Compound, Symmetry, System, Theory, Surface energy σ [J m-2]
Ni3Ga2GeSi3, Cm, "(30-1) surface, no spin", DFT-r2SCAN, 1.24